Relaxed structures from a DFT study of Zn at the coherent interface of Ir(111) with Ru(0001)

They can include metastable forms and reference structures, such as a clean host or a free molecule. Learned potentials proposed many of the starting structures, and made any amorphous part.

A periodic cell (Ir71Ru48Zn), relaxed in r2SCAN with the first 24 atoms held:
120
Lattice="8.1561 4.7089 0 -8.1561 4.7089 0 0 0 21.8295" pbc="T T T"
Ru -1.365 2.355 18.34
Ru 1.353 2.355 18.34
Ru 4.072 2.355 18.34
Ru -5.443 4.709 18.34
Ru -2.725 4.709 18.34
Ru -0.006 4.709 18.34
Ru 2.713 4.709 18.34
Ru 5.431 4.709 18.34
Ru 8.15 4.709 18.34
Ru -1.365 7.064 18.34
Ru 1.353 7.064 18.34
Ru 4.072 7.064 18.34
Ir -0.006 1.57 20.512
Ir 2.712 1.57 20.512
Ir -4.084 3.924 20.512
Ir -1.365 3.924 20.512
Ir 1.353 3.924 20.512
Ir 4.072 3.924 20.512
Ir 6.791 3.924 20.512
Ir -2.725 6.279 20.512
Ir -0.006 6.279 20.512
Ir 2.713 6.279 20.512
Ir 5.431 6.279 20.512
Ir 1.353 8.633 20.512
Ir 1.357 0.783 0.941
Ir -2.725 3.14 0.936
Ir -0.006 3.139 0.929
Ir 2.714 3.14 0.931
Ir 5.431 3.143 0.941
Ir -4.083 5.495 0.929
Ir -1.365 5.494 0.929
Ir 1.35 5.492 0.941
Ir 4.072 5.494 0.929
Ir 6.792 5.494 0.929
Ir -0.005 7.849 0.931
Ir 2.713 7.848 0.929
Ir -1.365 2.357 3.147
Ir 1.352 2.359 3.148
Ir 4.071 2.35 3.148
Ir -5.445 4.711 3.142
Ir -2.723 4.708 3.147
Ir -0.004 4.71 3.142
Ir 2.719 4.711 3.148
Ir 5.432 4.707 3.142
Ir 8.146 4.71 3.148
Ir -1.362 7.06 3.148
Ir 1.358 7.069 3.148
Ir 4.074 7.065 3.147
Ir -0.016 1.574 5.373
Ir 2.71 1.567 5.366
Ir -6.803 3.927 5.366
Ir -4.085 3.924 5.358
Ir -1.365 3.925 5.358
Ir 1.352 3.927 5.366
Ir 4.074 3.923 5.366
Ir 6.787 3.923 5.366
Ir -2.726 6.268 5.373
Ir -0.004 6.276 5.366
Ir 2.721 6.284 5.373
Ir 5.431 6.278 5.358
Ir 1.354 0.785 7.578
Zn -2.725 3.139 7.596
Ir -0.007 3.138 7.577
Ir 2.712 3.139 7.579
Ir 5.431 3.14 7.578
Ir -4.083 5.492 7.576
Ir -1.367 5.494 7.577
Ir 1.353 5.493 7.578
Ir 4.072 5.495 7.576
Ir 6.79 5.496 7.576
Ir -0.006 7.848 7.579
Ir 2.713 7.848 7.576
Ir -0.003 0.003 9.826
Ir -1.356 2.35 9.837
Ir 1.353 2.351 9.825
Ir 4.075 2.356 9.826
Ir -5.433 4.704 9.819
Ir -2.724 4.72 9.837
Ir -0.014 4.705 9.819
Ir 2.711 4.712 9.825
Ir 5.432 4.72 9.819
Ir -1.368 7.066 9.825
Ir 1.355 7.061 9.825
Ir 4.063 7.059 9.838
Ru -0.013 1.571 11.997
Ru 2.711 1.567 11.997
Ru -4.089 3.924 12.004
Ru -1.366 3.924 12.004
Ru 1.348 3.922 11.997
Ru 4.07 3.925 11.998
Ru 6.787 3.925 11.997
Ru -2.728 6.272 11.997
Ru -0.011 6.276 11.997
Ru 2.714 6.28 11.997
Ru 5.428 6.275 12.003
Ru 1.353 8.631 11.997
Ru -1.368 2.354 14.112
Ru 1.352 2.353 14.104
Ru 4.071 2.355 14.105
Ru -5.444 4.708 14.107
Ru -2.727 4.707 14.112
Ru -0.008 4.708 14.106
Ru 2.709 4.708 14.104
Ru 5.43 4.71 14.107
Ru 8.15 4.708 14.105
Ru -1.368 7.064 14.104
Ru 1.35 7.061 14.104
Ru 4.071 7.063 14.112
Ru -0.007 1.569 16.229
Ru 2.71 1.569 16.229
Ru -4.087 3.924 16.23
Ru -1.366 3.924 16.23
Ru 1.352 3.924 16.229
Ru 4.07 3.923 16.228
Ru 6.789 3.922 16.229
Ru -2.726 6.278 16.229
Ru -0.007 6.278 16.229
Ru 2.711 6.278 16.229
Ru 5.429 6.277 16.23
Ru 1.351 8.633 16.228

A periodic cell (Ir71Ru48Zn), relaxed in r2SCAN with the first 24 atoms held:
120
Lattice="8.1561 4.7089 0 -8.1561 4.7089 0 0 0 21.8295" pbc="T T T"
Ru -1.365 2.355 18.34
Ru 1.353 2.355 18.34
Ru 4.072 2.355 18.34
Ru -5.443 4.709 18.34
Ru -2.725 4.709 18.34
Ru -0.006 4.709 18.34
Ru 2.713 4.709 18.34
Ru 5.431 4.709 18.34
Ru 8.15 4.709 18.34
Ru -1.365 7.064 18.34
Ru 1.353 7.064 18.34
Ru 4.072 7.064 18.34
Ir -0.006 1.57 20.512
Ir 2.712 1.57 20.512
Ir -4.084 3.924 20.512
Ir -1.365 3.924 20.512
Ir 1.353 3.924 20.512
Ir 4.072 3.924 20.512
Ir 6.791 3.924 20.512
Ir -2.725 6.279 20.512
Ir -0.006 6.279 20.512
Ir 2.713 6.279 20.512
Ir 5.431 6.279 20.512
Ir 1.353 8.633 20.512
Ir 1.354 0.785 0.933
Ir -2.724 3.14 0.932
Ir -0.006 3.14 0.933
Ir 2.714 3.14 0.933
Ir 5.432 3.139 0.933
Ir -4.084 5.495 0.933
Ir -1.365 5.495 0.933
Ir 1.355 5.495 0.932
Ir 4.072 5.494 0.934
Ir 6.791 5.495 0.932
Ir -0.006 7.848 0.933
Ir 2.713 7.849 0.933
Ir -1.365 2.355 3.149
Ir 1.354 2.355 3.145
Ir 4.073 2.355 3.147
Ir -2.723 4.71 3.145
Ir -0.006 4.71 3.145
Ir 5.432 4.71 3.145
Ir 8.152 4.71 3.145
Ir 1.354 7.065 3.147
Ir 4.073 7.064 3.145
Ir -5.439 4.707 3.154
Ir 2.71 4.708 3.155
Ir -1.365 7.069 3.154
Ir -0.008 1.571 5.364
Ir 2.71 1.573 5.367
Ir -4.086 3.925 5.361
Ir -1.365 3.922 5.364
Ir 1.354 3.925 5.36
Ir 4.075 3.925 5.366
Ir 6.79 3.922 5.361
Ir -2.727 6.275 5.366
Ir -0.005 6.275 5.367
Ir 2.715 6.282 5.366
Ir 5.432 6.279 5.365
Ir 1.349 8.633 5.366
Ir 1.345 0.789 7.586
Ir -5.443 3.143 7.58
Ir -2.728 3.142 7.576
Ir -0.003 3.141 7.574
Ir 2.711 3.142 7.58
Ir 5.435 3.138 7.58
Ir -4.087 5.491 7.58
Ir -1.366 5.485 7.586
Ir 1.355 5.491 7.58
Ir 4.079 5.498 7.586
Ir 6.791 5.49 7.576
Ir -0.01 7.848 7.58
Zn -1.366 2.354 9.787
Ir 1.361 2.352 9.826
Ir 4.072 2.354 9.829
Ir -5.443 4.709 9.833
Ir -2.728 4.719 9.826
Ir -0.004 4.717 9.826
Ir 2.711 4.708 9.832
Ir 5.424 4.704 9.826
Ir -1.365 7.064 9.833
Ir 1.352 7.064 9.829
Ir 4.064 7.06 9.826
Ir 0.001 9.41 9.826
Ru -2.72 1.573 12.014
Ru -0.017 1.572 12.013
Ru 2.709 1.567 12
Ru -4.076 3.916 11.99
Ru -1.369 3.914 12.013
Ru 1.34 3.917 11.989
Ru 4.068 3.923 12
Ru 6.788 3.935 11.99
Ru -2.727 6.277 12.001
Ru -0.01 6.277 12
Ru 2.71 6.276 12
Ru 1.351 8.632 12.001
Ru -1.368 2.353 14.097
Ru 1.353 2.354 14.109
Ru 4.07 2.353 14.108
Ru -5.442 4.706 14.106
Ru -2.728 4.709 14.11
Ru -0.007 4.709 14.109
Ru 2.706 4.706 14.104
Ru 5.429 4.707 14.109
Ru 8.148 4.706 14.11
Ru -1.367 7.067 14.106
Ru 1.351 7.062 14.108
Ru 4.069 7.062 14.109
Ru -0.009 1.57 16.23
Ru 2.713 1.568 16.231
Ru -4.085 3.923 16.222
Ru -1.367 3.922 16.23
Ru 1.351 3.923 16.222
Ru 4.068 3.923 16.231
Ru 6.789 3.924 16.222
Ru -2.726 6.28 16.231
Ru -0.007 6.28 16.231
Ru 2.71 6.276 16.232
Ru 5.431 6.278 16.231
Ru 1.354 8.631 16.231

A slab (Ir71Ru48Zn), relaxed in r2SCAN with the first 24 atoms held:
120
Lattice="8.1561 4.7089 0 -8.1561 4.7089 0 0 0 32.53" pbc="T T F"
Ru -1.365 2.354 12.793
Ru 1.354 2.354 12.793
Ru 4.073 2.354 12.793
Ru -5.443 4.709 12.793
Ru -2.724 4.709 12.793
Ru -0.005 4.709 12.793
Ru 2.713 4.709 12.793
Ru 5.432 4.709 12.793
Ru 8.151 4.709 12.793
Ru -1.365 7.063 12.793
Ru 1.354 7.063 12.793
Ru 4.073 7.063 12.793
Ir -0.005 1.57 14.965
Ir 2.713 1.569 14.965
Ir -4.083 3.924 14.965
Ir -1.365 3.924 14.965
Ir 1.354 3.924 14.965
Ir 4.073 3.924 14.965
Ir 6.791 3.924 14.965
Ir -2.724 6.278 14.965
Ir -0.005 6.278 14.965
Ir 2.713 6.278 14.965
Ir 5.432 6.278 14.965
Ir 1.354 8.633 14.965
Ru -0.007 1.569 6.504
Ru 2.712 1.569 6.503
Ru -4.084 3.924 6.503
Ru -1.366 3.923 6.504
Ru 1.353 3.924 6.503
Ru 4.071 3.923 6.504
Ru 6.79 3.923 6.503
Ru -2.725 6.278 6.504
Ru -0.006 6.278 6.503
Ru 2.712 6.278 6.504
Ru 5.431 6.278 6.503
Ru 1.353 8.632 6.504
Ru -1.365 2.354 8.545
Ru 1.353 2.354 8.545
Ru 4.072 2.354 8.544
Ru -5.443 4.709 8.545
Ru -2.724 4.708 8.545
Ru -0.006 4.708 8.545
Ru 2.713 4.709 8.545
Ru 5.432 4.709 8.544
Ru 8.15 4.709 8.545
Ru -1.365 7.063 8.545
Ru 1.353 7.063 8.544
Ru 4.072 7.063 8.545
Ru -0.007 1.568 10.676
Ru 2.711 1.568 10.675
Ru -4.086 3.922 10.675
Ru -1.367 3.923 10.676
Ru 1.351 3.922 10.675
Ru 4.071 3.923 10.675
Ru 6.789 3.923 10.675
Ru -2.726 6.277 10.675
Ru -0.008 6.277 10.675
Ru 2.711 6.277 10.675
Ru 5.429 6.277 10.676
Ru 1.352 8.632 10.676
Ir -1.363 0.787 17.212
Ir 1.357 0.785 17.215
Ir -5.442 3.141 17.213
Ir -2.721 3.139 17.213
Ir -0.005 3.139 17.213
Ir 2.716 3.141 17.213
Ir 5.434 3.14 17.213
Ir -4.082 5.494 17.213
Ir -1.363 5.496 17.215
Ir 1.356 5.495 17.214
Ir 4.073 5.494 17.216
Ir -0.004 7.849 17.213
Ir -0.002 0.003 19.428
Ir -4.08 2.355 19.428
Ir -1.362 2.356 19.436
Ir 1.356 2.355 19.428
Ir 4.075 2.356 19.427
Ir -5.435 4.708 19.439
Ir -2.72 4.711 19.428
Ir -0.004 4.711 19.428
Ir 2.711 4.708 19.439
Ir 5.434 4.712 19.428
Ir -1.362 7.071 19.439
Ir 1.356 7.065 19.427
Ir -4.085 3.928 21.648
Ir 1.36 3.928 21.648
Ir -1.362 8.63 21.648
Ir -2.721 1.572 21.658
Ir -0.003 1.572 21.66
Ir 2.714 1.578 21.658
Ir -1.362 3.926 21.66
Ir 4.082 3.925 21.66
Ir -2.725 6.276 21.659
Ir 0.002 6.276 21.659
Ir 2.718 6.286 21.66
Ir 1.351 8.634 21.659
Ir -1.362 0.804 23.87
Ir 1.346 0.793 23.874
Ir -2.706 3.132 23.87
Ir -0.017 3.133 23.87
Ir 2.712 3.15 23.858
Ir -5.438 3.151 23.858
Ir -4.087 5.489 23.858
Ir -1.362 5.483 23.874
Ir 1.362 5.488 23.858
Ir 4.086 5.502 23.873
Ir -2.712 7.848 23.858
Ir -0.012 7.848 23.858
Ir 1.371 2.351 26.029
Ir 4.077 2.358 26.036
Ir -5.435 4.708 26.036
Ir -2.723 4.725 26.029
Ir 0 4.725 26.029
Ir 2.712 4.708 26.035
Ir 5.425 4.701 26.029
Ir -1.362 7.071 26.036
Ir 1.358 7.066 26.036
Ir 4.062 7.062 26.029
Ir 0.009 9.412 26.029
Zn -1.361 2.357 26.298

A slab (Ir71Ru48Zn), relaxed in r2SCAN with the first 24 atoms held:
120
Lattice="8.1561 4.7089 0 -8.1561 4.7089 0 0 0 32.53" pbc="T T F"
Ru -1.365 2.354 12.793
Ru 1.354 2.354 12.793
Ru 4.073 2.354 12.793
Ru -5.443 4.709 12.793
Ru -2.724 4.709 12.793
Ru -0.005 4.709 12.793
Ru 2.713 4.709 12.793
Ru 5.432 4.709 12.793
Ru 8.151 4.709 12.793
Ru -1.365 7.063 12.793
Ru 1.354 7.063 12.793
Ru 4.073 7.063 12.793
Ir -0.005 1.57 14.965
Ir 2.713 1.569 14.965
Ir -4.083 3.924 14.965
Ir -1.365 3.924 14.965
Ir 1.354 3.924 14.965
Ir 4.073 3.924 14.965
Ir 6.791 3.924 14.965
Ir -2.724 6.278 14.965
Ir -0.005 6.278 14.965
Ir 2.713 6.278 14.965
Ir 5.432 6.278 14.965
Ir 1.354 8.633 14.965
Ru -0.007 1.569 6.504
Ru 2.712 1.569 6.503
Ru -4.084 3.923 6.504
Ru -1.366 3.923 6.504
Ru 1.353 3.924 6.503
Ru 4.072 3.923 6.503
Ru 6.79 3.923 6.503
Ru -2.725 6.278 6.504
Ru -0.006 6.278 6.503
Ru 2.712 6.278 6.503
Ru 5.431 6.278 6.504
Ru 1.353 8.633 6.504
Ru -1.365 2.354 8.545
Ru 1.353 2.354 8.544
Ru 4.072 2.354 8.544
Ru -5.443 4.709 8.545
Ru -2.725 4.708 8.545
Ru -0.006 4.708 8.545
Ru 2.713 4.708 8.544
Ru 5.431 4.708 8.545
Ru 8.15 4.709 8.544
Ru -1.365 7.063 8.544
Ru 1.353 7.063 8.544
Ru 4.072 7.063 8.545
Ru -0.008 1.568 10.676
Ru 2.711 1.568 10.675
Ru -4.086 3.922 10.676
Ru -1.367 3.922 10.676
Ru 1.352 3.923 10.675
Ru 4.07 3.922 10.675
Ru 6.789 3.922 10.675
Ru -2.727 6.277 10.676
Ru -0.008 6.277 10.675
Ru 2.711 6.277 10.675
Ru 5.429 6.277 10.676
Ru 1.351 8.632 10.675
Ir -1.362 0.786 17.209
Ir -2.723 3.14 17.217
Ir -0.003 3.139 17.21
Ir 2.715 3.14 17.214
Ir 5.434 3.145 17.223
Ir -6.796 5.492 17.223
Ir -4.081 5.496 17.209
Ir -1.364 5.496 17.21
Ir 1.351 5.492 17.223
Ir 4.073 5.495 17.209
Ir -0.004 7.849 17.214
Ir 2.714 7.848 17.209
Ir -0.006 0.003 19.431
Ir -4.079 2.358 19.431
Ir -1.363 2.358 19.431
Ir 1.355 2.359 19.432
Ir 4.075 2.353 19.431
Ir -5.442 4.712 19.427
Ir -2.721 4.709 19.431
Ir -0.001 4.712 19.427
Ir 2.719 4.712 19.432
Ir 5.434 4.709 19.427
Ir -1.361 7.063 19.432
Ir 1.359 7.068 19.432
Ir -4.088 3.931 21.647
Ir -1.356 3.93 21.647
Ir 5.436 6.272 21.647
Ir -0.014 1.578 21.664
Ir 2.715 1.573 21.661
Ir -6.802 3.927 21.661
Ir 1.359 3.927 21.661
Ir 4.074 3.924 21.661
Ir 6.795 3.925 21.661
Ir -2.722 6.268 21.664
Ir -0.001 6.282 21.661
Ir 2.727 6.287 21.664
Zn -2.722 3.141 23.845
Ir -1.368 0.795 23.87
Ir 1.354 0.79 23.861
Ir -5.429 3.143 23.868
Ir -0.013 3.143 23.868
Ir 2.716 3.141 23.863
Ir -4.077 5.487 23.87
Ir -1.366 5.486 23.868
Ir 1.361 5.498 23.863
Ir 4.082 5.505 23.868
Ir -2.72 7.846 23.861
Ir -0.003 7.851 23.863
Ir -4.068 2.364 26.027
Ir -1.375 2.365 26.025
Ir 1.358 2.363 26.029
Ir 4.072 2.356 26.028
Ir -5.428 4.704 26.023
Ir -2.72 4.696 26.025
Ir -0.014 4.705 26.025
Ir 2.72 4.709 26.028
Ir 5.435 4.726 26.023
Ir 8.151 4.709 26.028
Ir -1.356 7.064 26.029
Ir 1.357 7.071 26.028

A slab (Ir72Ru48Zn), relaxed in r2SCAN with the first 24 atoms held:
121
Lattice="8.1561 4.7089 0 -8.1561 4.7089 0 0 0 32.53" pbc="T T F"
Ru -1.365 2.354 12.793
Ru 1.354 2.354 12.793
Ru 4.073 2.354 12.793
Ru -5.443 4.709 12.793
Ru -2.724 4.709 12.793
Ru -0.005 4.709 12.793
Ru 2.713 4.709 12.793
Ru 5.432 4.709 12.793
Ru 8.151 4.709 12.793
Ru -1.365 7.063 12.793
Ru 1.354 7.063 12.793
Ru 4.073 7.063 12.793
Ir -0.005 1.57 14.965
Ir 2.713 1.569 14.965
Ir -4.083 3.924 14.965
Ir -1.365 3.924 14.965
Ir 1.354 3.924 14.965
Ir 4.073 3.924 14.965
Ir 6.791 3.924 14.965
Ir -2.724 6.278 14.965
Ir -0.005 6.278 14.965
Ir 2.713 6.278 14.965
Ir 5.432 6.278 14.965
Ir 1.354 8.633 14.965
Ru -0.006 1.569 6.503
Ru 2.713 1.569 6.503
Ru -4.084 3.923 6.504
Ru -1.366 3.923 6.504
Ru 1.353 3.923 6.504
Ru 4.072 3.923 6.504
Ru 6.79 3.923 6.504
Ru -2.725 6.277 6.504
Ru -0.006 6.277 6.504
Ru 2.712 6.278 6.504
Ru 5.431 6.277 6.504
Ru 1.353 8.632 6.503
Ru -1.365 2.354 8.545
Ru 1.354 2.354 8.545
Ru 4.072 2.354 8.545
Ru -5.443 4.708 8.545
Ru -2.724 4.708 8.545
Ru -0.006 4.708 8.545
Ru 2.713 4.708 8.545
Ru 5.432 4.708 8.545
Ru 8.15 4.708 8.545
Ru -1.365 7.063 8.545
Ru 1.354 7.063 8.545
Ru 4.072 7.063 8.545
Ru -0.008 1.568 10.676
Ru 2.711 1.568 10.676
Ru -4.086 3.922 10.676
Ru -1.367 3.922 10.676
Ru 1.352 3.922 10.676
Ru 4.07 3.922 10.676
Ru 6.789 3.922 10.676
Ru -2.727 6.277 10.676
Ru -0.008 6.277 10.676
Ru 2.711 6.277 10.676
Ru 5.43 6.277 10.675
Ru 1.352 8.631 10.676
Ir 1.356 0.786 17.212
Ir -2.722 3.14 17.214
Ir -0.004 3.141 17.215
Ir 2.716 3.141 17.215
Ir 5.434 3.14 17.215
Ir -4.081 5.494 17.215
Ir -1.363 5.495 17.214
Ir 1.356 5.495 17.215
Ir 4.075 5.495 17.214
Ir 6.792 5.494 17.215
Ir -0.004 7.848 17.215
Ir 2.716 7.848 17.215
Ir 0 0.003 19.43
Ir -4.081 2.356 19.432
Ir -1.358 2.354 19.431
Ir 1.357 2.354 19.43
Ir 4.072 2.354 19.43
Ir -5.442 4.711 19.43
Ir -2.721 4.71 19.432
Ir -0.002 4.71 19.432
Ir 2.716 4.71 19.432
Ir 5.435 4.711 19.432
Ir -1.361 7.065 19.432
Ir 1.357 7.069 19.431
Ir -2.725 1.573 21.654
Ir -0.004 1.572 21.659
Ir 2.718 1.572 21.659
Ir -4.08 3.925 21.66
Ir -1.365 3.928 21.654
Ir 1.357 3.927 21.66
Ir 4.079 3.928 21.654
Ir 6.793 3.925 21.66
Ir -2.717 6.282 21.654
Ir -0.003 6.275 21.654
Ir 2.717 6.276 21.654
Ir 1.357 8.632 21.659
Ir -1.353 0.789 23.865
Ir 1.358 0.787 23.888
Ir -5.445 3.147 23.865
Ir -2.718 3.139 23.867
Ir 0.001 3.132 23.866
Ir 2.715 3.132 23.864
Ir 5.432 3.139 23.865
Ir -4.089 5.498 23.864
Ir -1.361 5.495 23.867
Ir 1.357 5.498 23.867
Ir 4.076 5.495 23.867
Ir 0.005 7.856 23.865
Ir -1.371 2.363 26.033
Ir 4.086 2.362 26.033
Ir -2.709 4.717 26.036
Ir -0.013 4.716 26.036
Ir 2.728 4.717 26.036
Ir 5.425 4.716 26.035
Ir -1.362 7.053 26.035
Ir 1.358 7.053 26.033
Ir 4.075 7.052 26.036
Ir 1.358 2.43 26.064
Ir -5.375 4.674 26.064
Ir 8.091 4.674 26.063
Zn 1.357 0.786 27.968

A slab (Ir72Ru48Zn), relaxed in r2SCAN with the first 24 atoms held:
121
Lattice="8.1561 4.7089 0 -8.1561 4.7089 0 0 0 32.53" pbc="T T F"
Ru -1.365 2.354 12.793
Ru 1.354 2.354 12.793
Ru 4.073 2.354 12.793
Ru -5.443 4.709 12.793
Ru -2.724 4.709 12.793
Ru -0.005 4.709 12.793
Ru 2.713 4.709 12.793
Ru 5.432 4.709 12.793
Ru 8.151 4.709 12.793
Ru -1.365 7.063 12.793
Ru 1.354 7.063 12.793
Ru 4.073 7.063 12.793
Ir -0.005 1.57 14.965
Ir 2.713 1.569 14.965
Ir -4.083 3.924 14.965
Ir -1.365 3.924 14.965
Ir 1.354 3.924 14.965
Ir 4.073 3.924 14.965
Ir 6.791 3.924 14.965
Ir -2.724 6.278 14.965
Ir -0.005 6.278 14.965
Ir 2.713 6.278 14.965
Ir 5.432 6.278 14.965
Ir 1.354 8.633 14.965
Zn 1.354 0.781 4.512
Ru -0.056 1.594 6.49
Ru 2.76 1.595 6.49
Ru -4.09 3.925 6.496
Ru -1.37 3.919 6.502
Ru 1.353 3.915 6.495
Ru 4.074 3.918 6.502
Ru 6.794 3.924 6.495
Ru -2.727 6.279 6.502
Ru -0.004 6.275 6.502
Ru 2.708 6.274 6.502
Ru 5.431 6.279 6.502
Ru 1.351 8.573 6.49
Ru -1.371 2.355 8.549
Ru 1.353 2.354 8.544
Ru 4.077 2.355 8.55
Ru -5.442 4.706 8.544
Ru -2.723 4.706 8.541
Ru -0.007 4.709 8.54
Ru 2.713 4.709 8.541
Ru 5.429 4.706 8.541
Ru 8.148 4.706 8.544
Ru -1.367 7.06 8.541
Ru 1.353 7.055 8.549
Ru 4.073 7.059 8.54
Ru -0.006 1.566 10.67
Ru 2.708 1.566 10.67
Ru -4.088 3.922 10.672
Ru -1.367 3.923 10.676
Ru 1.351 3.92 10.672
Ru 4.07 3.923 10.676
Ru 6.79 3.922 10.672
Ru -2.726 6.275 10.676
Ru -0.009 6.276 10.676
Ru 2.712 6.276 10.676
Ru 5.429 6.275 10.676
Ru 1.351 8.632 10.67
Ir -1.363 0.787 17.214
Ir 1.355 0.787 17.214
Ir -5.441 3.141 17.214
Ir -2.722 3.141 17.215
Ir -0.004 3.142 17.214
Ir 2.715 3.142 17.214
Ir 5.433 3.141 17.215
Ir -4.082 5.495 17.214
Ir -1.363 5.496 17.214
Ir 1.355 5.497 17.215
Ir 4.074 5.496 17.214
Ir -0.004 7.85 17.214
Ir -0.003 0.004 19.431
Ir -4.081 2.358 19.431
Ir -1.362 2.358 19.431
Ir 1.357 2.358 19.431
Ir 4.075 2.358 19.431
Ir -5.44 4.713 19.431
Ir -2.722 4.713 19.431
Ir -0.003 4.713 19.431
Ir 2.716 4.713 19.431
Ir 5.435 4.713 19.431
Ir -1.362 7.067 19.431
Ir 1.357 7.067 19.431
Ir -2.722 1.574 21.658
Ir -0.003 1.574 21.657
Ir 2.715 1.574 21.658
Ir -6.8 3.929 21.657
Ir -4.081 3.929 21.658
Ir -1.363 3.929 21.658
Ir 1.356 3.929 21.658
Ir 4.075 3.929 21.658
Ir 6.793 3.929 21.658
Ir -2.722 6.283 21.658
Ir -0.003 6.283 21.658
Ir 2.715 6.283 21.658
Ir -1.362 0.79 23.865
Ir 1.356 0.79 23.866
Ir -5.441 3.145 23.865
Ir -2.722 3.145 23.865
Ir -0.003 3.145 23.865
Ir 2.716 3.145 23.865
Ir 5.434 3.145 23.865
Ir -4.081 5.499 23.865
Ir -1.362 5.499 23.865
Ir 1.356 5.499 23.865
Ir 4.075 5.499 23.865
Ir -0.003 7.854 23.865
Ir -0.003 0.006 26.036
Ir -4.081 2.36 26.036
Ir -1.362 2.36 26.036
Ir 1.357 2.361 26.036
Ir 4.075 2.36 26.036
Ir -5.44 4.715 26.036
Ir -2.722 4.715 26.036
Ir -0.003 4.715 26.036
Ir 2.716 4.715 26.036
Ir 5.434 4.715 26.036
Ir -1.362 7.069 26.036
Ir 1.357 7.069 26.036

A slab (Ir72Ru48Zn), relaxed in r2SCAN with the first 24 atoms held:
121
Lattice="8.1561 4.7089 0 -8.1561 4.7089 0 0 0 32.53" pbc="T T F"
Ru -1.365 2.354 12.793
Ru 1.354 2.354 12.793
Ru 4.073 2.354 12.793
Ru -5.443 4.709 12.793
Ru -2.724 4.709 12.793
Ru -0.005 4.709 12.793
Ru 2.713 4.709 12.793
Ru 5.432 4.709 12.793
Ru 8.151 4.709 12.793
Ru -1.365 7.063 12.793
Ru 1.354 7.063 12.793
Ru 4.073 7.063 12.793
Ir -0.005 1.57 14.965
Ir 2.713 1.569 14.965
Ir -4.083 3.924 14.965
Ir -1.365 3.924 14.965
Ir 1.354 3.924 14.965
Ir 4.073 3.924 14.965
Ir 6.791 3.924 14.965
Ir -2.724 6.278 14.965
Ir -0.005 6.278 14.965
Ir 2.713 6.278 14.965
Ir 5.432 6.278 14.965
Ir 1.354 8.633 14.965
Zn 8.147 4.707 4.529
Ru -0.006 1.626 6.49
Ru 2.714 1.57 6.503
Ru -4.092 3.921 6.502
Ru -1.361 3.919 6.502
Ru 1.347 3.919 6.502
Ru 4.077 3.92 6.502
Ru 6.74 3.895 6.491
Ru -2.725 6.285 6.502
Ru -0.007 6.275 6.502
Ru 2.711 6.285 6.502
Ru 5.428 6.279 6.502
Ru 1.402 8.604 6.49
Ru 4.07 2.353 8.539
Ru -2.725 4.709 8.544
Ru -0.006 4.71 8.539
Ru 2.712 4.708 8.544
Ru 8.149 4.708 8.527
Ru 4.073 7.062 8.539
Ru -1.371 2.36 8.551
Ru 1.358 2.36 8.551
Ru -5.436 4.71 8.551
Ru 5.423 4.71 8.551
Ru -1.368 7.055 8.551
Ru 1.355 7.056 8.551
Ru -0.008 1.565 10.667
Ru 2.709 1.567 10.676
Ru -4.085 3.921 10.677
Ru -1.367 3.924 10.677
Ru 1.351 3.924 10.677
Ru 4.069 3.921 10.678
Ru 6.791 3.924 10.667
Ru -2.728 6.277 10.677
Ru -0.008 6.279 10.676
Ru 2.713 6.277 10.677
Ru 5.431 6.276 10.676
Ru 1.348 8.633 10.667
Ir 1.356 0.784 17.214
Ir -2.722 3.138 17.215
Ir -0.003 3.139 17.215
Ir 2.715 3.138 17.215
Ir 5.434 3.138 17.215
Ir -4.082 5.493 17.215
Ir -1.363 5.493 17.215
Ir 1.356 5.493 17.215
Ir 4.075 5.492 17.215
Ir 6.793 5.493 17.214
Ir -0.003 7.847 17.214
Ir 2.716 7.847 17.215
Ir -1.362 2.353 19.431
Ir 1.358 2.353 19.431
Ir 4.076 2.353 19.431
Ir -5.439 4.708 19.431
Ir -2.721 4.708 19.431
Ir -0.002 4.707 19.431
Ir 2.717 4.708 19.431
Ir 5.435 4.708 19.431
Ir 8.154 4.708 19.431
Ir -1.361 7.062 19.431
Ir 1.357 7.062 19.431
Ir 4.076 7.062 19.431
Ir -0.002 1.567 21.658
Ir -4.08 3.922 21.658
Ir -1.361 3.922 21.658
Ir 1.357 3.922 21.658
Ir 4.076 3.922 21.658
Ir -5.44 6.276 21.658
Ir -2.721 6.276 21.658
Ir -0.002 6.276 21.658
Ir 2.717 6.276 21.658
Ir 5.435 6.276 21.658
Ir -1.361 8.631 21.658
Ir 1.357 8.631 21.658
Ir -2.721 3.136 23.866
Ir -0.002 3.136 23.866
Ir 2.717 3.136 23.866
Ir -6.798 5.491 23.866
Ir -4.08 5.491 23.866
Ir -1.361 5.491 23.866
Ir 1.358 5.491 23.866
Ir 4.076 5.491 23.866
Ir 6.795 5.491 23.866
Ir -2.72 7.845 23.866
Ir -0.002 7.845 23.866
Ir 2.717 7.845 23.866
Ir -1.361 2.352 26.036
Ir 1.358 2.352 26.036
Ir -5.439 4.706 26.036
Ir -2.72 4.706 26.036
Ir -0.001 4.706 26.036
Ir 2.717 4.706 26.036
Ir 5.436 4.706 26.036
Ir -4.079 7.06 26.036
Ir -1.361 7.06 26.036
Ir 1.358 7.06 26.036
Ir 4.077 7.06 26.036
Ir -0.001 9.415 26.036
